DFT results

DFT-HSE06 gives Ge5SSeTe3(010) in Cm (6.2 Å thick layer) an ionization energy of 5.28 eV.
DFT-HSE06 gives the (10-10) surface of w-BN in P63mc (4.4 Å film) an ionization energy of 6.56 eV.